First-principles data

[DFT (r2SCAN)] OsLi4H6 in R-3c, No. 167, neutral antisite osmium on the lithium sublattice (6-fold site), vs. pure elements, 44 atoms/cell: formation enthalpy = 4.67 eV
[r2SCAN+SOC] Cd5PbS6 in Pm, No. 6, neutral sulfur interstitial, vs. pure elements, 24 atoms/cell (remark: doubtful: it includes the strain energy of another functional's geometry): formation enthalpy = 2.01 eV
[DFT (PBEsol)] YScPd in P31m, neutral Sc vacancy, 27-atom cell, from the pure elements: formation enthalpy = 1.64 eV
[DFT (r2SCAN)] CoAuO2 in P63/mmc, No. 194, neutral cobalt vacancy defect, vs. pure elements, 32 atoms/cell: formation enthalpy = 4.45 eV
[r2SCAN+D3(BJ)-ATM] SnCaK2O4 in P2/m, No. 10, neutral antisite calcium on the potassium sublattice (site 2 of 2), vs. pure elements, 32 atoms/cell: formation enthalpy = -1.03 eV
[rev-vdW-DF2] NiPd3Si4 in Pm, No. 6, neutral antisite nickel on the palladium sublattice (site 3 of 3), vs. pure elements, 32 atoms/cell (remark: doubtful: it includes the strain energy of another functional's geometry): formation enthalpy = 0.09 eV
[r2SCAN+D3(BJ)] ordered Sn0.6Ge0.4Se2 in P-1, No. 2, neutral selenium vacancy defect (site 4 of 5), vs. pure elements, 30 atoms/cell: formation enthalpy = 1.44 eV
[r2SCAN+rVV10] Lu4Ca3O9 in R3, No. 146, neutral lutetium interstitial, vs. pure elements, 32 atoms/cell (remark: doubtful: it includes the strain energy of another functional's geometry): formation enthalpy = 1.76 eV
[r2SCAN+D3(BJ)] ZrHf4S8Te2 in P3m1, No. 156, neutral sulfur vacancy defect (site 4 of 8), vs. pure elements, 45 atoms/cell: formation enthalpy = 4.56 eV
[DFT (LDA)] SnGe6Se3Te4 in Cm, neutral Se vacancy (site 1 of 3), 42-atom cell, from the pure elements (remark: doubtful: it includes the strain energy of another functional's geometry): formation enthalpy = 2.96 eV
[hybrid DFT (HSE06)] AgScSrSSe2 in Cmcm, No. 63, neutral lithium interstitial defect, vs. pure elements, 36 atoms/cell (remark: doubtful: it includes the strain energy of another functional's geometry): formation enthalpy = 0.23 eV
[PET-OMat-S (machine-learned potential)] RuCoAl in F-43m, neutral Al-on-Co antisite, 24-atom cell, from the pure elements: formation enthalpy = -1.36 eV
[PET-OMat-S (machine-learned potential)] rubidium silanide in P21/m, No. 11, neutral hydrogen vacancy defect (site 1 of 2), vs. pure elements, 30 atoms/cell: formation enthalpy = 1.13 eV
[DFT (PBEsol)] Ti2HfMgO7 in C2, No. 5, neutral lithium interstitial defect, vs. pure elements, 33 atoms/cell: formation enthalpy = -0.60 eV
[DFT (LDA)] ordered Sn0.25Ge0.75Te in Pm, No. 6, neutral tin vacancy defect, vs. pure elements, 32 atoms/cell (remark: doubtful: it includes the strain energy of another functional's geometry): formation enthalpy = 1.27 eV
[r2SCAN+D3(BJ)-ATM] CdZn3S3Se in Cm, neutral S-on-Se antisite, 32-atom cell, from the pure elements: formation enthalpy = -0.28 eV